First-principles data

[r2SCAN+rVV10] NbMo2Se4Te2, Bi_Mo center (next to 6 Se) in a sheet, site fraction 1/6: E_vac − EF = 5.35 eV
[GAM] ordered Hf0.75Ti0.25Te2, Bi_Te center (next to 3 Hf) in a sheet, site fraction 1/24: E_vac − EF = 4.68 eV
[HSE] (10-11)-oriented intermetallic Ni2CuSn4 surface (R-3m, no. 166), 7.1 Å slab: E_vac − EF = 4.38 eV
[GGA-PBEsol] (11-20)-oriented AlB2-type gadolinium diboride surface, 6.5 Å slab: E_vac − EF = 2.55 eV
[r2SCAN+SOC] gold tin antimonide AuSn5Sb4 (I4/mmm, no. 139), (100)-oriented surface, 6.4 Å slab: E_vac − EF = 4.51 eV
[N12] (010)-oriented intermetallic Ba6Mg5Ag surface (Cmmm, no. 65), 9.0 Å slab: E_vac − EF = 2.44 eV
[HSE] intermetallic WPt2, film, in (010) orientation,, thickness ≈ 8 Å, Pd substituted for the outermost Pt: E_vac − EF = 4.76 eV
[GGA-PBEsol] SnGe2Te6 (C2/c), (110) surface, 8.7 Å film: E_vac − EF = 5.11 eV
[GGA-PBEsol] (110)-oriented intermetallic Pt3Au surface (P4/mmm, no. 123), 7.9 Å slab: E_vac − EF = 5.68 eV
[r²SCAN] (110)-oriented ordered Ba0.5Ca0.5Au surface (P4/mmm, no. 123), 10.6 Å slab: E_vac − EF = 2.54 eV
[GGA-PBEsol] magnesium osmium oxide MgOsO4 (Cmmm, no. 65), (010)-oriented surface, 6.5 Å slab: E_vac − EF = 5.82 eV
[r2SCAN+D3(BJ)] ordered Zr0.75Ti0.25Te2 (R-3m, no. 166), free-standing 2D crystal, 2 monolayers: E_vac − EF = 5.03 eV
[HISS] nickel germanide Ni5Ge (C2/m, no. 12), (100)-oriented surface, 3.7 Å slab (remark: doubtful: the run may have ended in a false, metastable or unconverged electronic or spin state): E_vac − EF = 3.85 eV
[r2SCAN+SOC] (11-20)-oriented intermetallic BaNiGa2 surface (R-3m, no. 166), 8.3 Å slab: E_vac − EF = 2.98 eV
[r²SCAN] (10-10)-oriented intermetallic Ru5Co surface (R32, no. 155), 4.0 Å slab: E_vac − EF = 4.46 eV
[r2SCAN+rVV10] IrNiSn4 (P4/mmm), (101) surface, 7.2 Å film: E_vac − EF = 4.37 eV
[HSE] intermetallic Rh4NiZn, film, in (100) orientation,, film thickness ~13 Å, plane indexed on the ordered lattice, Co replacing the outermost Ni atoms (remark: doubtful): E_vac − EF = 4.78 eV
[HSE] intermetallic NbRh2Al3, film, in (110) orientation,, ≈8-Å-thick layer, indices in the ordered crystal's lattice basis: E_vac − EF = 4.44 eV
[GGA-PBEsol] iridium indium oxide Ir2InO6 (P-31m, no. 162), (11-20)-oriented surface, 7.7 Å slab (remark: doubtful): E_vac − EF = 5.70 eV
[LDA] Sr2AgZn (P4/mmm), (110) surface, 8.2 Å film: E_vac − EF = 2.02 eV
[r²SCAN] (110)-oriented intermetallic FeZn surface (P4/mmm, no. 123), 5.4 Å slab: E_vac − EF = 4.40 eV
[GGA-PBEsol] (100)-oriented intermetallic V2WCr3 surface (Cmmm, no. 65), 6.2 Å slab: E_vac − EF = 4.92 eV
[BEEF-vdW] (101)-oriented intermetallic BaMg3La2 surface (P4/mmm, no. 123), 11.4 Å slab: E_vac − EF = 3.04 eV
[SOGGA] yttrium cobalt germanide YCoGe2 (Cmcm, no. 63), (001)-oriented surface, 8.2 Å slab: E_vac − EF = 4.23 eV
[HISS] (110)-oriented intermetallic Ba5AgZn4 surface (P4/mmm, no. 123), 11.3 Å slab: E_vac − EF = 2.48 eV
[r2SCAN+SOC] barium palladium copper antimonide BaPdCuSb2 (P4/nmm, no. 129), (100)-oriented surface, 4.7 Å slab: E_vac − EF = 3.49 eV
[GGA-PBEsol] La2YRhPd2Sn3, film, in (010) orientation,, approximately 13 Å in thickness, {10-10}-oriented in the parent hexagonal frame, lutetium in place of the outermost lanthanum: E_vac − EF = 3.58 eV
[HISS] (100)-oriented intermetallic MoPt4 surface (I4/m, no. 87), 6.2 Å slab: E_vac − EF = 5.26 eV
[vdW-DF3-opt2] intermetallic Ba2Pt, film, in (11-20) orientation,, thickness ≈ 9 Å, Cu substituted for the outermost Pt: E_vac − EF = 2.70 eV
[TASK] strontium iridium silicide SrIr2Si2 (I4/mmm, no. 139), (100)-oriented surface, 4.1 Å slab: E_vac − EF = 3.70 eV
[GGA-PBEsol] nickel hydride Ni2H (P-3m1, no. 164), (10-10)-oriented surface, 10.9 Å slab: E_vac − EF = 4.56 eV
[HISS] (110)-oriented intermetallic ScRuIn surface (I4mm, no. 107), 9.5 Å slab (remark: doubtful): E_vac − EF = 4.19 eV